Formula	Symmetry	Case	Method	Result
YInSc2Ga2N6	Cm	-	r2SCAN+SOC	volume per atom 12.5 Å3/atom
HfTe2	P6_3mc	-	MS0	N(E) within ~0.2 eV of EF 0.251 states/eV per atom
Ca2AlBiO6	I4/m	in the Sr2AlBiO6 lattice	DFT-HSE06	calculated smallest valence-to-conduction band gap at the same k-point 2.471 eV
Ca2Cu2PAs	P-6m2	-	DFT-HSE06	minimum optical phonon frequency ω_min at the Γ point (imaginary modes negative) 91.64 cm-1